Relaxed structures from a DFT study of an O vacancy near the interface of SiO2 on the polar faces of GaN

They can include metastable forms and reference structures, such as a clean host or a free molecule. Learned potentials proposed many of the starting structures, and made any amorphous part.

A reaction's end (FGa79H7N75O72Si33), relaxed in r2SCAN:
267
Lattice="11.4786 0 0 -0.4415 11.4701 0 0.483 -0.349 25.1699" pbc="T T T"
N 2.247 8.831 0.401
N 8.384 7.212 0.512
N 4.536 11.097 0.613
N 9.311 4.173 0.695
N 6.188 4.864 0.745
N 3.155 5.709 0.716
N 0.047 6.464 0.701
N 5.344 7.987 0.691
N 1.831 0.436 0.805
N 0.944 3.449 0.839
N 10.652 9.551 0.802
N 7.658 10.325 0.814
N 10.25 1.171 0.894
N 7.137 1.906 0.898
N 4.048 2.707 0.972
Ga 1.812 7.046 1.245
Ga 10.189 7.725 1.244
Ga 4.004 9.327 1.213
Ga 3.653 0.867 1.347
Ga 7.949 5.425 1.268
Ga 7.125 8.536 1.34
Ga 0.973 10.069 1.293
Ga 6.706 0.095 1.387
Ga 8.915 2.417 1.432
Ga 2.693 3.975 1.44
Ga 11.056 4.722 1.354
Ga 4.93 6.177 1.373
Ga 0.505 1.678 1.48
Ga 5.82 3.167 1.528
Ga 9.389 10.87 1.477
N 1.825 7.028 3.233
N 10.176 7.761 3.23
N 4.02 9.299 3.21
N 6.688 0.104 3.344
N 3.606 0.874 3.322
N 11.073 4.705 3.313
N 7.987 5.481 3.257
N 4.915 6.236 3.309
N 7.116 8.523 3.284
N 0.95 10.056 3.258
N 0.513 1.658 3.402
N 8.882 2.421 3.383
N 5.802 3.175 3.441
N 2.694 3.958 3.369
N 9.342 10.828 3.401
Ga 3.144 5.753 3.942
Ga 0.044 6.507 3.89
Ga 8.435 7.245 3.938
Ga 5.338 8.028 3.92
Ga 2.273 8.798 3.915
Ga 10.667 9.525 3.931
Ga 4.474 11.064 3.947
Ga 1.84 0.361 3.958
Ga 10.217 1.151 4.014
Ga 7.125 1.886 4.017
Ga 4.015 2.663 4
Ga 0.926 3.454 3.993
Ga 9.302 4.221 3.965
Ga 6.243 4.982 3.988
Ga 7.565 10.299 3.981
N 1.819 0.368 5.913
N 4.009 2.676 5.947
N 0.923 3.441 5.925
N 9.29 4.219 5.918
N 6.225 4.989 5.935
N 3.159 5.74 5.886
N 0.041 6.507 5.861
N 8.427 7.258 5.903
N 5.347 8.025 5.886
N 2.27 8.807 5.875
N 10.662 9.538 5.884
N 7.557 10.302 5.938
N 4.472 11.075 5.905
N 10.208 1.139 5.959
N 7.105 1.902 5.955
Ga 3.583 0.877 6.548
Ga 11.07 4.715 6.52
Ga 1.826 7.008 6.48
Ga 10.19 7.776 6.536
Ga 4.039 9.295 6.546
Ga 0.93 10.062 6.547
Ga 6.673 0.115 6.572
Ga 0.506 1.653 6.568
Ga 8.874 2.423 6.56
Ga 5.785 3.203 6.567
Ga 2.681 3.973 6.553
Ga 7.975 5.489 6.597
Ga 4.905 6.258 6.591
Ga 7.1 8.519 6.578
Ga 9.34 10.802 6.55
N 1.844 7 8.399
N 6.676 0.128 8.527
N 3.578 0.887 8.498
N 0.504 1.649 8.524
N 8.866 2.413 8.497
N 5.773 3.221 8.518
N 2.657 3.984 8.494
N 11.062 4.701 8.457
N 10.175 7.788 8.501
N 7.093 8.518 8.545
N 4.047 9.302 8.501
N 0.918 10.072 8.516
N 9.352 10.785 8.507
N 7.95 5.487 8.56
N 4.906 6.264 8.564
Ga 0.076 6.503 8.989
Ga 10.193 1.122 9.101
Ga 7.092 1.941 9.145
Ga 3.985 2.709 9.084
Ga 9.299 4.205 9.123
Ga 2.259 8.765 9.054
Ga 7.575 10.308 9.133
Ga 4.459 11.09 9.134
Ga 1.828 0.381 9.171
Ga 0.905 3.448 9.163
Ga 3.13 5.749 9.188
Ga 8.422 7.259 9.211
Ga 10.666 9.53 9.211
Ga 6.186 4.976 9.273
Ga 5.336 8.037 9.255
N 0.123 6.505 10.855
N 2.255 8.745 10.938
N 10.176 1.083 11.013
N 3.934 2.744 10.984
N 9.286 4.197 11.048
N 7.07 1.965 11.095
N 0.85 3.436 11.147
N 3.135 5.747 11.126
N 7.607 10.318 11.058
N 4.451 11.12 11.117
N 1.868 0.393 11.171
N 8.424 7.249 11.2
N 6.14 4.958 11.304
N 5.321 8.089 11.282
N 10.714 9.489 11.377
Ga 6.7 0.149 11.629
Ga 11.039 4.808 11.585
Ga 3.651 1.006 11.659
Ga 0.438 1.616 11.72
Ga 8.874 2.412 11.669
Ga 1.793 7.009 11.737
Ga 10.269 7.566 11.699
Ga 3.89 9.365 11.705
Ga 5.656 3.11 11.805
Ga 2.639 3.98 11.814
Ga 7.958 5.42 11.815
Ga 1.107 10.041 11.774
Ga 9.337 10.819 11.753
Ga 7.138 8.591 11.857
Ga 4.819 6.287 11.977
O 10.642 5.959 13.076
O 2.529 9.917 13.193
O 4.869 2.163 13.323
H 2.605 3.884 13.343
H 1.599 7.147 13.255
O 6.831 0.058 13.404
O 11.596 1.007 13.418
O 9.196 2.278 13.444
O 8.204 5.263 13.602
O 7.446 9.037 13.616
O 4.705 6.543 13.797
O 8.954 11.162 13.927
Si 10.166 1.211 14.146
Si 7.366 10.542 14.193
Si 9.625 5.55 14.289
Si 2.823 9.656 14.8
Si 4.992 2.503 14.927
O 6.119 3.695 14.979
O 4.235 10.398 14.99
O 3.012 8.097 15.142
O 10.157 4.321 15.173
Si 3.89 6.72 15.181
O 9.661 6.876 15.235
O 2.816 5.499 15.325
O 3.578 2.995 15.566
O 10.445 1.715 15.658
O 1.629 10.312 15.673
O 6.769 10.654 15.7
O 5.494 1.258 15.837
O 0.995 3.457 15.819
Si 5.238 11.13 16.024
Si 10.893 3.227 16.105
Si 2.475 4.089 16.052
O 7.464 5.877 16.091
Si 6.859 4.352 16.26
O 4.84 6.834 16.538
Si 8.645 6.969 16.475
O 10.633 10.093 16.596
O 8.409 8.563 16.731
O 7.941 3.306 16.85
Si 0.741 9.984 17.007
O 5.701 4.527 17.384
H 1.065 8.628 17.425
Si 9.309 9.708 17.465
O 4.799 10.633 17.5
O 2.46 4.436 17.616
O 10.386 3.356 17.656
O 8.408 11.007 17.798
Si 5.383 6.045 17.872
O 9.237 6.43 17.88
Si 8.847 3.204 18.203
O 1.114 11.018 18.217
F 0.571 6.753 18.484
O 6.728 6.547 18.686
O 9.88 9.213 18.912
O 8.599 1.819 19.002
Si 3.093 4.753 19.049
O 4.195 5.942 18.956
Si 8.237 6.017 19.091
Si 4.805 10.951 19.093
Si 8.29 0.237 19.16
O 8.383 4.402 19.212
O 4.326 0.778 19.346
O 6.745 -0.062 19.434
O 3.757 3.38 19.504
Si 1.51 -0.07 19.801
Si 1.165 6.701 19.945
O 4.278 9.634 19.922
O 1.968 1.467 20.047
Si 3.53 1.933 20.139
O 1.961 5.304 20.071
O 2.154 7.959 20.112
Si 9.881 10.049 20.317
O 8.567 10.978 20.423
O 11.066 11.136 20.366
O 8.727 6.72 20.457
O 2.01 10.487 20.737
Si 2.965 9.194 20.802
O 11.385 6.68 20.961
Si 9.938 7.261 21.386
O 9.983 8.88 21.421
O 4.092 2.169 21.623
O 5.279 -0.036 22.37
O 3.184 8.763 22.358
Si 4.841 1.435 22.825
O 9.644 6.715 22.898
O 5.645 8.921 23.422
O 4.854 4.386 23.529
O 11.019 4.536 23.538
O 1.055 7.637 23.509
O 6.06 2.176 23.602
O 9.713 2.196 23.616
O 8.307 4.383 23.617
O 2.267 5.02 23.553
O 1.066 1.15 23.7
O 6.927 6.542 23.657
O 8.278 8.633 23.724
Si 2.261 8.663 23.713
O 7.733 -0.268 23.788
O 4.236 6.845 23.789
O 1.711 10.201 23.754
O 9.865 10.631 23.804
Ga 5.555 10.656 23.816
O 3.643 1.09 23.928
Ga 0.695 5.874 23.906
Si 8.469 7.054 23.948
Si 9.732 3.738 24.039
Ga 6.558 3.96 23.973
Ga 10.805 0.872 24.091
Si 3.719 5.328 24.092
Si 5.676 7.518 24.095
Si 2.285 0.271 24.214
Si 8.395 10.149 24.212
H 7.581 1.53 25.041
H 1.441 3.057 24.984
H 11.072 9.314 24.954
H 4.596 2.388 25.127

A reaction's end (FGa79H7N75O72Si33), relaxed in HSE06:
267
Lattice="11.4786 0 0 -0.4415 11.4701 0 0.483 -0.349 25.1699" pbc="T T T"
N 2.314 8.866 0.443
N 8.473 7.222 0.498
N 4.597 11.139 0.611
N 9.39 4.203 0.706
N 6.256 4.9 0.746
N 3.233 5.753 0.719
N 0.13 6.499 0.726
N 5.423 8.031 0.691
N 1.897 0.481 0.849
N 10.718 9.584 0.828
N 10.318 1.209 0.914
N 7.203 1.944 0.905
N 1.017 3.486 0.856
N 7.723 10.374 0.851
N 4.118 2.738 0.971
Ga 4.083 9.368 1.221
Ga 8.022 5.455 1.262
Ga 1.891 7.082 1.273
Ga 10.264 7.755 1.257
Ga 7.21 8.563 1.321
Ga 1.038 10.107 1.317
Ga 6.761 0.132 1.394
Ga 3.723 0.902 1.364
Ga 8.982 2.452 1.444
Ga 2.771 4.013 1.439
Ga 11.131 4.758 1.37
Ga 5.007 6.223 1.373
Ga 0.569 1.72 1.504
Ga 5.886 3.206 1.527
Ga 9.46 10.908 1.496
N 10.256 7.788 3.245
N 4.096 9.33 3.222
N 3.681 0.901 3.34
N 11.152 4.736 3.325
N 8.064 5.509 3.254
N 4.991 6.269 3.313
N 1.904 7.059 3.254
N 7.196 8.547 3.276
N 1.027 10.082 3.281
N 6.755 0.132 3.351
N 0.587 1.688 3.423
N 8.956 2.45 3.394
N 5.872 3.204 3.44
N 2.771 3.99 3.372
N 9.422 10.857 3.418
Ga 0.125 6.535 3.907
Ga 8.512 7.273 3.936
Ga 5.419 8.062 3.923
Ga 2.353 8.828 3.933
Ga 10.748 9.552 3.948
Ga 1.914 0.386 3.971
Ga 10.293 1.18 4.028
Ga 7.194 1.911 4.012
Ga 4.087 2.691 4.005
Ga 1.004 3.484 4
Ga 9.379 4.253 3.965
Ga 6.32 5.01 3.979
Ga 3.22 5.783 3.951
Ga 7.641 10.325 3.971
Ga 4.547 11.089 3.966
N 1.897 0.382 5.923
N 7.178 1.917 5.946
N 1 3.463 5.931
N 9.374 4.247 5.914
N 6.308 5.006 5.925
N 3.23 5.768 5.896
N 0.131 6.527 5.88
N 8.509 7.281 5.899
N 5.428 8.055 5.896
N 2.353 8.832 5.896
N 10.752 9.56 5.902
N 7.64 10.325 5.926
N 4.547 11.091 5.929
N 10.291 1.165 5.974
N 4.079 2.695 5.954
Ga 8.943 2.453 6.537
Ga 11.151 4.734 6.529
Ga 1.91 7.043 6.51
Ga 10.273 7.794 6.539
Ga 9.418 10.819 6.549
Ga 6.759 0.129 6.568
Ga 3.652 0.893 6.559
Ga 0.599 1.673 6.571
Ga 5.861 3.218 6.552
Ga 2.754 3.997 6.556
Ga 8.057 5.512 6.588
Ga 4.987 6.275 6.569
Ga 7.191 8.549 6.569
Ga 4.113 9.311 6.578
Ga 1.018 10.081 6.581
N 1.931 7.045 8.439
N 6.766 0.129 8.523
N 3.641 0.892 8.511
N 0.612 1.659 8.529
N 8.925 2.445 8.464
N 5.846 3.22 8.496
N 2.721 4.005 8.495
N 11.144 4.709 8.471
N 8.036 5.504 8.55
N 4.991 6.267 8.53
N 10.265 7.795 8.493
N 7.199 8.551 8.533
N 9.438 10.803 8.5
N 4.124 9.307 8.556
N 1.018 10.084 8.56
Ga 10.272 1.165 9.017
Ga 0.16 6.515 8.999
Ga 7.166 1.939 9.125
Ga 4.052 2.721 9.057
Ga 9.375 4.213 9.122
Ga 4.548 11.125 9.126
Ga 1.909 0.383 9.241
Ga 0.979 3.454 9.183
Ga 6.267 4.976 9.227
Ga 3.217 5.767 9.174
Ga 8.512 7.278 9.196
Ga 5.463 8.019 9.203
Ga 2.331 8.791 9.163
Ga 10.751 9.536 9.22
Ga 7.676 10.334 9.169
N 10.238 1.174 10.894
N 3.987 2.747 10.939
N 0.222 6.513 10.862
N 7.123 1.943 11.072
N 9.357 4.194 11.057
N 3.23 5.756 11.098
N 2.37 8.797 11.123
N 7.741 10.36 11.117
N 4.533 11.141 11.105
N 0.897 3.422 11.204
N 6.219 4.941 11.231
N 8.506 7.262 11.172
N 5.486 8.042 11.22
N 1.929 0.386 11.316
N 10.793 9.475 11.263
Ga 4.132 9.331 11.476
Ga 11.101 4.836 11.595
Ga 6.798 0.149 11.699
Ga 3.749 1.04 11.735
Ga 0.437 1.567 11.698
Ga 8.92 2.405 11.655
Ga 5.719 3.109 11.71
Ga 10.345 7.584 11.671
Ga 9.538 10.898 11.683
Ga 2.718 3.987 11.781
Ga 8.017 5.437 11.754
Ga 1.892 6.983 11.785
Ga 4.924 6.251 11.941
Ga 7.269 8.611 11.886
Ga 1.089 10.012 11.99
O 10.606 6.04 13.038
O 10.931 0.312 13.191
O 4.872 2.046 13.199
H 2.729 3.896 13.308
H 1.657 6.882 13.293
O 8.913 1.969 13.413
O 6.169 11.281 13.434
O 8.172 5.264 13.54
O 7.384 8.935 13.68
O 4.857 6.318 13.768
O 1.398 9.697 13.758
Si 9.794 0.918 14.249
Si 9.584 5.568 14.224
Si 7.043 10.347 14.404
O 8.463 11.119 14.749
Si 4.948 2.397 14.807
O 3.223 8.029 14.821
O 6.056 3.594 14.899
O 10.142 4.243 14.934
Si 2.352 9.379 15.011
Si 3.969 6.621 15.08
O 3.454 10.583 15.06
O 9.547 6.836 15.224
O 2.858 5.437 15.256
O 3.509 2.881 15.352
O 10.546 1.679 15.458
O 0.992 3.428 15.625
O 5.399 1.151 15.714
O 6.064 10.216 15.705
Si 10.896 3.204 15.904
Si 2.478 4.004 15.892
O 7.35 5.808 16.044
Si 4.698 11.045 15.993
Si 6.77 4.279 16.181
Si 8.495 6.922 16.427
O 1.586 9.232 16.433
O 4.789 6.741 16.517
O 7.912 3.281 16.718
F 0.312 6.031 16.669
O 8.165 8.495 16.693
O 10.583 9.595 16.962
O 5.62 4.41 17.322
O 10.374 3.36 17.449
O 2.566 4.159 17.482
H 0.639 5.854 17.531
Si 9.062 9.563 17.533
O 4.237 10.816 17.522
Si 0.563 9.31 17.676
O 8.224 10.943 17.692
Si 5.279 5.912 17.844
O 9.113 6.451 17.848
Si 8.854 3.201 18.04
O 0.959 10.638 18.573
O 6.605 6.4 18.688
O 8.633 1.81 18.806
Si 2.718 4.923 18.876
O 4.061 5.825 18.904
Si 4.919 -0.127 19.027
Si 8.07 0.31 18.967
O 1.441 5.967 19.015
O 6.478 0.277 19.1
O 8.39 4.353 19.095
Si 8.146 5.958 19.054
O 9.364 9.148 19.076
O 4.065 1.239 19.268
Si 0.961 7.515 19.434
O 2.822 3.709 19.929
Si 1.226 -0.159 20.046
O 4.059 10.125 20.037
O 2.271 8.153 20.147
O 1.67 1.393 20.172
Si 3.124 2.145 20.244
O 8.176 11.101 20.34
O 8.618 6.633 20.435
Si 9.445 10.116 20.382
O 11.226 7.255 20.526
O 10.723 11.097 20.465
Si 2.894 9.43 20.936
O 1.716 10.525 21.101
Si 9.781 7.405 21.26
O 9.482 8.98 21.513
O 3.926 2.229 21.645
O 5.333 0.077 22.347
O 3.249 8.908 22.436
Si 4.809 1.521 22.789
O 9.674 6.781 22.784
O 5.728 8.988 23.425
O 6.029 2.281 23.546
O 4.946 4.528 23.491
O 11.069 4.621 23.549
O 1.145 7.66 23.52
O 9.798 2.256 23.619
O 8.38 4.444 23.644
O 2.349 5.063 23.564
O 6.986 6.59 23.644
O 1.119 1.181 23.736
O 7.793 -0.233 23.813
O 4.282 6.945 23.818
O 8.326 8.649 23.839
Si 2.323 8.703 23.776
Ga 5.603 10.734 23.78
O 9.91 10.669 23.842
O 3.687 1.09 23.943
Ga 0.786 5.912 23.939
Si 8.547 7.063 23.92
O 1.705 10.212 23.874
Ga 6.615 4.031 23.961
Ga 10.855 0.908 24.111
Si 9.806 3.791 24.053
Si 3.794 5.411 24.094
Si 5.751 7.583 24.091
Si 2.325 0.294 24.26
Si 8.447 10.181 24.254
H 1.509 3.081 25.005
H 11.143 9.355 24.984
H 7.662 1.558 25.051
H 4.676 2.401 25.127

A reaction's end (FGa79H7N75O72Si33), relaxed in HSE06:
267
Lattice="11.4786 0 0 -0.4415 11.4701 0 0.483 -0.349 25.1699" pbc="T T T"
N 2.254 8.837 0.416
N 8.385 7.219 0.523
N 4.538 11.101 0.628
N 9.313 4.177 0.706
N 3.16 5.712 0.724
N 0.051 6.468 0.71
N 5.347 7.992 0.706
N 1.837 0.44 0.816
N 0.946 3.452 0.849
N 6.189 4.866 0.753
N 10.655 9.555 0.813
N 7.659 10.328 0.831
N 10.251 1.176 0.905
N 7.137 1.91 0.909
N 4.05 2.707 0.979
Ga 1.815 7.05 1.249
Ga 10.194 7.728 1.25
Ga 4.008 9.331 1.223
Ga 7.949 5.429 1.271
Ga 7.127 8.538 1.349
Ga 0.976 10.072 1.297
Ga 6.708 0.1 1.397
Ga 3.656 0.869 1.36
Ga 8.916 2.422 1.437
Ga 2.697 3.977 1.443
Ga 11.059 4.727 1.358
Ga 4.932 6.181 1.379
Ga 0.507 1.681 1.485
Ga 5.82 3.171 1.534
Ga 9.392 10.874 1.483
N 1.828 7.029 3.237
N 10.178 7.762 3.235
N 4.022 9.301 3.218
N 3.608 0.876 3.331
N 11.075 4.707 3.317
N 7.989 5.483 3.261
N 4.917 6.237 3.313
N 7.118 8.524 3.29
N 0.952 10.057 3.263
N 6.69 0.106 3.352
N 0.515 1.659 3.407
N 8.884 2.423 3.388
N 5.803 3.177 3.446
N 2.696 3.96 3.372
N 9.344 10.829 3.406
Ga 3.146 5.754 3.943
Ga 0.047 6.508 3.89
Ga 8.437 7.246 3.94
Ga 5.341 8.029 3.922
Ga 2.275 8.798 3.916
Ga 10.669 9.526 3.931
Ga 1.841 0.362 3.959
Ga 10.218 1.153 4.014
Ga 7.126 1.888 4.018
Ga 4.016 2.665 4.002
Ga 0.928 3.456 3.992
Ga 9.303 4.224 3.965
Ga 6.245 4.983 3.988
Ga 7.568 10.3 3.983
Ga 4.476 11.064 3.951
N 1.819 0.367 5.913
N 4.011 2.675 5.949
N 0.925 3.442 5.924
N 9.292 4.219 5.918
N 6.226 4.988 5.935
N 3.16 5.739 5.886
N 0.043 6.506 5.861
N 8.429 7.257 5.903
N 5.349 8.023 5.886
N 2.271 8.804 5.874
N 10.662 9.537 5.883
N 7.558 10.3 5.938
N 4.473 11.074 5.908
N 10.208 1.139 5.958
N 7.106 1.902 5.955
Ga 3.583 0.877 6.544
Ga 11.071 4.714 6.515
Ga 1.827 7.006 6.477
Ga 10.191 7.775 6.533
Ga 4.04 9.292 6.541
Ga 0.93 10.059 6.54
Ga 9.341 10.801 6.545
Ga 6.676 0.115 6.566
Ga 0.506 1.653 6.561
Ga 8.875 2.423 6.555
Ga 5.786 3.203 6.564
Ga 2.683 3.972 6.55
Ga 7.976 5.488 6.594
Ga 4.906 6.255 6.589
Ga 7.102 8.517 6.575
N 1.844 6.995 8.395
N 6.677 0.126 8.52
N 3.577 0.884 8.494
N 0.502 1.647 8.515
N 8.866 2.412 8.492
N 5.774 3.219 8.514
N 2.657 3.98 8.491
N 11.062 4.698 8.452
N 10.175 7.784 8.498
N 7.093 8.515 8.54
N 4.047 9.296 8.494
N 0.917 10.065 8.507
N 9.352 10.781 8.501
N 7.95 5.485 8.556
N 4.906 6.259 8.561
Ga 0.075 6.499 8.982
Ga 2.259 8.761 9.042
Ga 10.192 1.119 9.088
Ga 7.092 1.938 9.136
Ga 3.987 2.708 9.075
Ga 9.298 4.203 9.114
Ga 7.576 10.305 9.123
Ga 4.461 11.083 9.116
Ga 1.822 0.374 9.151
Ga 0.905 3.445 9.154
Ga 3.132 5.745 9.183
Ga 8.422 7.255 9.204
Ga 5.337 8.031 9.248
Ga 10.665 9.527 9.202
Ga 6.187 4.972 9.271
N 0.121 6.499 10.847
N 2.254 8.74 10.925
N 10.173 1.078 10.999
N 3.936 2.734 10.978
N 9.286 4.195 11.039
N 7.605 10.316 11.046
N 7.069 1.96 11.083
N 0.846 3.43 11.136
N 3.137 5.74 11.121
N 4.449 11.11 11.096
N 1.859 0.381 11.15
N 8.424 7.246 11.191
N 6.144 4.953 11.298
N 5.32 8.083 11.273
N 10.713 9.485 11.362
Ga 6.697 0.146 11.611
Ga 3.638 0.988 11.598
Ga 11.037 4.805 11.574
Ga 0.433 1.609 11.701
Ga 8.874 2.408 11.651
Ga 1.793 7.003 11.721
Ga 10.268 7.564 11.683
Ga 3.89 9.358 11.686
Ga 9.335 10.816 11.738
Ga 5.658 3.106 11.803
Ga 2.637 3.971 11.801
Ga 7.963 5.418 11.812
Ga 7.138 8.588 11.842
Ga 1.106 10.031 11.755
Ga 4.821 6.28 11.973
O 10.643 5.959 13.065
H 1.589 7.157 13.243
O 2.54 9.897 13.179
O 4.895 2.204 13.328
H 2.595 3.867 13.335
O 6.809 0.038 13.384
O 11.588 0.989 13.393
O 9.202 2.275 13.423
O 8.218 5.268 13.598
O 7.446 9.038 13.598
O 4.711 6.524 13.796
O 8.94 11.165 13.9
Si 10.164 1.205 14.122
Si 7.354 10.539 14.172
Si 9.638 5.544 14.284
Si 2.826 9.642 14.785
Si 5.009 2.515 14.929
O 6.139 3.697 15.001
O 4.206 10.42 15.012
O 3.046 8.093 15.132
O 10.181 4.312 15.158
Si 3.902 6.704 15.18
O 9.678 6.856 15.245
O 2.814 5.496 15.312
O 10.46 1.708 15.631
O 3.594 3.003 15.569
O 1.601 10.284 15.635
O 6.76 10.649 15.678
O 5.501 1.261 15.831
O 1.01 3.445 15.821
Si 2.485 4.09 16.05
Si 5.237 11.136 16.024
Si 10.908 3.214 16.09
O 7.49 5.854 16.108
Si 6.881 4.335 16.281
O 4.846 6.792 16.543
Si 8.662 6.949 16.483
O 10.606 10.102 16.586
O 8.412 8.541 16.724
O 7.962 3.284 16.854
Si 0.706 10.024 16.955
O 5.733 4.504 17.41
F 1.032 8.547 17.389
Si 9.287 9.696 17.462
O 4.826 10.637 17.505
O 10.402 3.331 17.642
O 2.467 4.456 17.607
O 8.384 10.987 17.799
Si 5.397 6.018 17.885
O 9.259 6.427 17.892
Si 8.868 3.182 18.202
O 1.11 10.995 18.182
H 0.542 6.725 18.603
O 6.747 6.525 18.69
O 9.869 9.201 18.896
O 8.617 1.8 19.002
O 4.216 5.905 18.971
Si 3.092 4.735 19.052
Si 8.255 5.998 19.096
Si 4.815 10.932 19.102
Si 8.29 0.223 19.166
O 8.412 4.384 19.204
O 4.33 0.75 19.354
O 6.749 -0.069 19.455
O 3.741 3.343 19.476
Si 1.514 -0.107 19.776
Si 1.146 6.668 19.925
O 4.29 9.612 19.924
O 1.97 1.425 20.029
Si 3.527 1.907 20.131
O 1.96 5.266 20.072
O 2.189 7.894 20.138
Si 9.881 10.026 20.304
O 11.069 11.105 20.332
O 8.577 10.963 20.419
O 8.75 6.687 20.463
O 2.004 10.431 20.688
Si 2.972 9.15 20.793
O 11.406 6.657 21.017
Si 9.953 7.238 21.397
O 9.981 8.858 21.403
O 4.079 2.158 21.616
O 5.286 -0.021 22.39
O 3.185 8.772 22.364
Si 4.834 1.447 22.827
O 9.631 6.724 22.912
O 5.642 8.93 23.446
O 4.867 4.423 23.526
O 1.068 7.645 23.541
O 6.042 2.198 23.602
O 9.726 2.209 23.627
O 8.309 4.387 23.634
O 11.017 4.551 23.557
O 2.276 5.026 23.569
O 1.066 1.142 23.719
O 6.924 6.553 23.673
O 8.27 8.641 23.744
Si 2.275 8.667 23.724
O 7.733 -0.261 23.817
O 4.231 6.865 23.812
O 1.731 10.205 23.771
O 9.859 10.635 23.829
Ga 5.556 10.666 23.83
O 3.639 1.101 23.933
Ga 0.706 5.88 23.909
Ga 6.559 3.972 23.978
Si 8.464 7.064 23.962
Ga 10.804 0.875 24.101
Si 9.735 3.748 24.051
Si 3.725 5.342 24.101
Si 5.676 7.527 24.111
Si 2.291 0.273 24.227
Si 8.392 10.154 24.234
H 1.443 3.06 24.996
H 11.075 9.318 24.967
H 7.582 1.529 25.055
H 4.599 2.378 25.135
